amorphous Ga2O3, reaction Ga-O + H2 → Ga-H + H-O of one molecule with one Ga-O bond, at one 1.87 Å bond picked as typical, with the attacked Ga bonded to 4 O, and the leaving O to 3 Ga at angles of 111° and 121° to the bond; transition-state theory on r2SCAN+rVV10 (remark: not checked against measurements; a learned potential made the glass; other bonds change too; may be several orders of magnitude too high; the search is unsure in glasses with a metal; reducing the cations instead may be far more favourable; rough, as the saddle's unstable mode wasn't resolved; no tunnelling or back reaction); log10 of the rate constant in s⁻¹ (once the molecule is beside the bond, 25 °C) -7.4; log10 of the rate per bond in s⁻¹ (in equilibrium with the gas at 1 bar, 25 °C) -33.0
hydroxylated wurtzite ZnO(0001) (5.6 bridging OH/nm²), C atom (bonded to O and 2 C, and to O of the surface) of intact adsorbed hexafluoroacetylacetone (enol), θ = 0.92 nm⁻²; PBEsol ΔSCF on r2SCAN+rVV10 geometries (remark: its lab check passed, but had no case like this; the slab has an unscreened polarization field; the slab's own field lowers the top's lines by roughly 0.2 eV against the substrate's; a bond of the surface opens); core-level C 1s binding energy (from the vacuum level of the adsorbate-free surface, calibrated to one measured line) 291.45 eV
cuprite Cu₂O, Zn-H pair (Zn(Cu)–Hᵢ), lowest-energy configuration for each charge state; hybrid DFT (HSE06) (remark: not checked against measurements); relaxation volume (charge +1, Fermi level at the valence band top) 5.2 Å³; relaxation volume (charge +1, Fermi level at the conduction band bottom) 9.0 Å³
pre-reaction complex of the gas-phase protolysis MoF₅ + (CH₃)₃CNH₂ → Mo((CH₃)₃CNH)F₄ + HF, S = 1/2; ωB97X-D3(BJ); H-F distance (bond that the reaction forms) 2.46 Å; H-F Mayer bond order (bond that the reaction forms) 0.00
O vacancy near the SiO₂/4H-SiC(11̄00) interface, 2.0 Å into the amorphous SiO2 from interface 1, at a site bonded to 2 Si, Fermi level at the VBM of 4H-SiC, against O2 molecules; hybrid DFT (HSE06) (remark: one site in one model; not checked against measurements); formation energy (charge +2) 5.93 eV; formation energy (charge +1) 5.85 eV
a-SiO₂ surface at a coverage of 4.1 OH/nm², band of the rock of CH3 bonded to Si (mixed with the torsion of OH bonded to Si; the 2nd highest in wavenumber of 3 such; one mode per cell) at the reacting site after the step O-H* + SiMe3(OMe) → O-SiMe2(OMe)* + CH4, cell area 1.5 nm²; r2SCAN+rVV10 (remark: such values missed their lab check in r2SCAN+rVV10; one small patch, and a learned potential made the glass; the product may have lower forms); harmonic wavenumber 753 cm-1
monoclinic HfO₂ (P2₁/c), Se dopant on an O site (Se(O)), charge -1, spin 1/2, on the O site with 3 Hf at a mean 2.08 Å, about C1 symmetry, nucleus: Hf with 7 O at 2.05 to 2.27 Å, 5.53 Å from the atom with the most spin; DD-PBE0 on HSE06 geometries (remark: hardly checked against measurements for such a metal; the orbital term is left out, and may be large; the isotropic part lacks core polarization); isotropic ¹⁷⁷Hf hyperfine coupling a 11.1 MHz; axial ¹⁷⁷Hf hyperfine coupling b (A∥ = a + 2b) -0.29 MHz
ferroelectric Pca2_1 Hf₀.₅Zr₀.₅O₂(001) film sandwiched between Ti-terminated TiN(111) electrodes under short-circuit conditions, 8 cation planes thick, ordered alloy, rock-salt TiN strained to fit the film, abrupt single-domain model, polarization counted from cubic fluorite, with 1 O added for each outermost cation at its top interface, at the bottom electrode; r2SCAN+rVV10 (remark: this method missed its lab check; a band edge is near the Fermi level in r2SCAN+rVV10, so carriers may spill into the film; includes any change in the interface's bonding); effective screening length 0.048 Å
O on an interstitial site at the 180° domain boundary on (100) in polar orthorhombic Hf₀.₅Zr₀.₅O₂ (Pca2₁), reversed tetragonal distortion with in-register polar layers, layered cation order alternating along c, q = -2, site (0, 0, 0.5) of the nonpolar parent cell, 51 Å² of wall per defect; HSE06 on r2SCAN+rVV10 geometries (remark: not checked against measurements; uncorrected for its images' field, which can attract the wall); size of its energy difference between the two domains 0.015 eV
Si-H bond oxidation by H₂O₂ in aqueous solution (Si cluster model Si(SiH₃)₃-H), 1 additional explicit water molecule(s), etchant 1 mol/L, stepwise oxidation; r2SCAN-D4/SMD//B3LYP-D4 (remark: this method missed its lab check); Gibbs energy barrier at 25 °C (largest rise from the reactants or any minimum reached first) 138.0 kJ/mol; log10 of the Eyring rate per bond in s⁻¹ (25 °C, 1 mol/L of etchant) -11.4
clean anatase TiO₂(101), intact adsorbed SiMe3(OMe), θ = 0.86 nm⁻²; r2SCAN on r2SCAN+rVV10 geometries; shift of the vacuum level by the adsorbate (relative to the adsorbate-free surface) -0.97 eV
a-InGaZnO₄ surface at a coverage of 6.9 OH/nm², band of the Ga-O stretch of OH bonded to Ga (one mode per cell) at the reacting site after the step O-SiH2(NHtBu)* + H2O → O-SiH2(OH)* + tBuNH2 (earlier: SiH2(NHtBu)2 binds at O-H and loses NHtBu as tBuNH2), cell area 1.2 nm²; r2SCAN+rVV10 (remark: one small patch, and a learned potential made the glass; the product may have lower forms); mean length of the stretching bonds 1.822 Å; Cartesian force constant between the bond's two atoms (along the bond) 16.6 eV/Å²
amorphous indium-gallium oxide (3:1 In:Ga), O atom (neighbours In at 2.05 Å (which has 5 O), In at 2.09 Å (5 O), In at 2.19 Å (5 O); 2.44 Å from the defect) at interstitial H (charge -1; as H on metal; nearest metals In at 1.8 Å, In at 1.9 Å, In at 2.9 Å, In at 3.2 Å and In at 3.3 Å); DFT (r2SCAN) (remark: not checked against measurements; a learned potential made the glass; usually not the lowest form at this charge; without the cell's charged background, about 0.2 eV higher per unit of positive charge; with the core hole its sign may differ); initial-state O 1s binding-energy shift (relative to its element's mean in the defect-free film) -0.62 eV; initial-state O 1s binding-energy shift (relative to the same atom without the defect) -0.30 eV
transition state of the gas-phase protolysis Ru(Me-amd)2(CO)2 + (CH3)3CNH2 → Ru((CH3)3CNH)(Me-amd)(CO)2 + HMe-amd, singlet path; HMe-amd: N,N'-dimethylacetamidine, Me-amd: N,N'-dimethylacetamidinate; ωB97X-D3(BJ); H-N distance (forming bond) 1.17 Å; H-N Mayer bond order (forming bond) 0.62
cubic diamond (C), As-N pair (As(C)–N(C)), charge +1, spin 1/2, about Cs symmetry, nucleus: C with 3 C at 1.48 to 1.49 Å, with the most spin; hybrid DFT (HSE06); isotropic ¹³C hyperfine coupling a 169 MHz; axial ¹³C hyperfine coupling b (A∥ = a + 2b) 71.9 MHz; net spin on the atom (in its Voronoi cell) 0.604 electrons; net s spin on the atom (in its PAW sphere) 0.036 electrons; net p spin on the atom (in its PAW sphere) 0.392 electrons
aqueous conversion of [Ce(C6H4O2)2(H2O)4]⁻ (distorted dodecahedral, doublet, ligand bound by 4 phenolic O) to [Ce(C6H4O2)2(H2O)3]⁻ (capped trigonal prismatic, doublet, ligand bound by 4 phenolic O), balanced by liquid water; ligand, in any protonation state: catecholate; LC-ωPBE-D3(BJ)/SMD//B3LYP-D4 with no outer waters (remark: not checked against measurements); standard Gibbs energy change at 25 °C -11.8 kJ/mol
h-BN (P6₃/mmc), Mg-vacancy pair (Mg(B)–V(N)), at the measured lattice, charge -1, spin 1/2, about Cs symmetry, nucleus: Mg with 3 N at 1.91 to 2.34 Å, part of the defect, 2.36 Å from the atom with the most spin; PBEsol on HSE06 geometries; quadrupole coupling eQVzz/h of ²⁵Mg 17.3 MHz; net spin on the atom (in its Voronoi cell) 0.081 electrons
tetragonal (P42/nmc) phase of Hf₀.₅Zr₀.₅O₂ doped with Be on 3.12% of cation sites, with 1.56% of the O sites vacant for charge compensation, coherent with the (111) plane of the polar phase at 0% biaxial strain, in its own most stable orientation, one SQS supercell (Zr₁₆Hf₁₅BeO₆₃); DFT (LDA) (remark: the same calculation in r2SCAN+rVV10 missed its lab check); energy relative to the polar Pca21 film 6.8 meV per formula unit
substitutional indium (In_Hf) near the interface in an amorphous HfO₂-on-InGa₃Zn₂O₈ stack, both layers amorphous, within a-HfO₂, 0.6 Å beyond interface 2, first shell of 6 O; TASK (remark: one site in one model; includes a wider rearrangement of the stack; involves a charge at which the stack's own anions bond to each other; not converged with the cell's size; the same calculation in HSE06 missed its lab check); effective correlation energy U (charge 0) -1.08 eV
boundary diffusion of C in hcp Ru along the (112̄4)[11̄00] symmetric tilt boundary; RPBE (remark: the same calculation in r2SCAN missed its lab check); segregation energy from its most stable site in bulk Ru (negative if bound) -1.26 eV
gas-phase ligand metathesis Hf(N(CH₃)₂)4 + Si₂H₆ → HfH(N(CH₃)₂)3 + CH₃N(CH₃)SiH₂SiH₃; transition-state theory with Eckart tunneling on PBE0-D3(BJ)//ωB97X-D3(BJ) (remark: not checked against measurements); log10 of the rate constant in cm³ molecule⁻¹ s⁻¹ (100 °C, high-pressure limit) -18.5; log10 of the rate constant in cm³ molecule⁻¹ s⁻¹ (200 °C, high-pressure limit) -18.0; log10 of the rate constant in cm³ molecule⁻¹ s⁻¹ (300 °C, high-pressure limit) -17.6; log10 of the rate constant in cm³ molecule⁻¹ s⁻¹ (400 °C, high-pressure limit) -17.2
InAl₃As₄ (P4̄3m), Fe dopant on an Al site (Fe(Al)), ordered alloy; DD-RSH-CAM (remark: this method missed its lab check); highest stable charge 0.00 e; lowest stable charge -1 e
ZnTe (F4̄3m), Al-P pair (Al(Zn)–P(Te)), lowest-energy configuration for each charge state; DFT (r2SCAN) (remark: not checked against measurements); relaxation volume (charge 0) -17.9 Å³; slope of the formation energy with tensile biaxial strain in the (001) plane (charge 0) 51 meV/%; slope of the formation energy with tensile strain under uniaxial stress along [110] (charge 0, minimum over orientations) 23 meV/%; slope of the formation energy with tensile strain under uniaxial stress along [110] (charge 0, maximum over orientations) 27 meV/%
a 6-atom Pd cluster on monolayer 1T-HfS2, lowest form found, unreacted with the surface; DFT (PBEsol) (remark: the same calculation in r2SCAN+rVV10 missed its lab check; a larger cell may hold a lower, longer shape; rests on an intact structure that is metastable against reacting with the surface); energy to split into adsorbed clusters of 4 and 2 atoms -0.05 eV